At the DFT (PBEsol) level, ordered In0.5Ga0.5As in Cm (uniaxial strain ε = +0.8% along [010]) shows a maximum distance from As to its first-shell neighbors of 2.637 Å and a mean transverse strain ε_trans of -0.213 %.